Na$_2$KP (space group No. 225)
functional: PBEsol
formation energy: -0.28 eV/atom

Al$_3$TiHf$_2$ (space group No. 194)
functional: HSE06
remark: doubtful: it includes the strain energy of another functional's geometry
formation energy: -0.42 eV/atom

SbSe$_2$ (space group No. 12)
functional: PET-MAD-S 1.6+D3(BJ) (machine-learned potential)
formation energy: -0.24 eV/atom

RbGeH$_3$ (space group No. 11)
functional: PET-OMat-S+D3(BJ) (machine-learned potential)
formation energy: -0.18 eV/atom

Zr5ScFe4Cu2 (space group I4/mmm)
functional: r2SCAN
formation energy: -0.04 eV/atom

SnPd$_3$ (space group No. 139)
functional: SevenNet-l3i5 (machine-learned potential)
formation energy: -0.50 eV/atom

CdZn$_3$Si$_4$As$_8$ (space group No. 5)
functional: HSE06
formation energy: -0.26 eV/atom

Mg2InN (space group R-3m)
functional: r2SCAN
formation energy: -0.56 eV/atom

TeSeO$_4$ (space group No. 46)
functional: HSE06
formation energy: -0.86 eV/atom

ZnAgCr$_4$Te$_2$Se$_6$ (space group No. 160)
functional: PET-OMat-S (machine-learned potential)
formation energy: -0.44 eV/atom

Al3BNP3 (space group Cm)
functional: r2SCAN+D4
formation energy: -0.52 eV/atom

PtNiTa$_5$Ti (space group No. 25)
functional: LDA
formation energy: -0.31 eV/atom

Al$_4$PtCuMo$_8$Nb$_2$ (space group No. 8)
functional: vdW-DF3-opt1
remark: doubtful: it includes the strain energy of another functional's geometry
formation energy: -0.15 eV/atom

Hf2V2C3 (space group C2/m)
functional: SevenNet-l3i5 (machine-learned potential)
formation energy: -0.75 eV/atom

SnGaInPt$_3$La$_3$ (space group No. 6)
functional: MACE-MPA-0 (machine-learned potential)
formation energy: -1.05 eV/atom

Sn3Se4S2 (space group Cm)
functional: r2SCAN+D3(BJ)
formation energy: -0.48 eV/atom

FePdOTe (space group No. 129)
functional: PBEsol
formation energy: -0.53 eV/atom

PtRaBr$_6$ (space group No. 166)
functional: PBEsol
formation energy: -1.14 eV/atom

Ca2LaYGa4SiGe3 (space group Cm)
functional: r2SCAN
formation energy: -0.66 eV/atom

La$_4$As$_2$TeS (space group No. 74)
functional: r2SCAN
formation energy: -2.01 eV/atom

GaInLa$_2$O$_6$ (space group No. 12)
functional: PBEsol
formation energy: -2.66 eV/atom

Pd$_2$Ge$_2$S$_4$TeSe (space group No. 8)
functional: r2SCAN+rVV10
formation energy: -0.40 eV/atom

PtCoIr$_2$ (space group No. 99)
functional: HSE06
remark: doubtful: it includes the strain energy of another functional's geometry
formation energy: -0.08 eV/atom

In4P3As (space group P3m1)
functional: PET-MAD-S 1.6 (machine-learned potential)
formation energy: -0.37 eV/atom

Ga$_2$ZnAg$_4$Ca (space group No. 166)
functional: r2SCAN
remark: doubtful: it includes the strain energy of another functional's geometry
formation energy: -0.12 eV/atom

ZrTiSn2Se8 (space group P2)
functional: MS1
remark: doubtful: it includes the strain energy of another functional's geometry
formation energy: -0.76 eV/atom

Ru$_3$NbGe$_2$ (space group No. 123)
functional: HSE06
remark: doubtful: it includes the strain energy of another functional's geometry
formation energy: -0.41 eV/atom

Mn$_5$RbS$_8$ (space group No. 12)
functional: r2SCAN
remark: doubtful: it includes the strain energy of another functional's geometry
formation energy: -0.83 eV/atom

Ir$_2$Ru$_3$Sc$_6$ (space group No. 71)
functional: BEEF-vdW
formation energy: -0.67 eV/atom

Al$_2$Ga$_3$SbN$_3$As$_3$ (space group No. 157)
functional: PBEsol
formation energy: -0.03 eV/atom

LaAuZnAs2 (space group P3m1)
functional: HSE06
remark: doubtful: it includes the strain energy of another functional's geometry
formation energy: -0.83 eV/atom

Ga$_4$YbMg (space group No. 187)
functional: HSE06
remark: doubtful: it includes the strain energy of another functional's geometry
formation energy: -0.38 eV/atom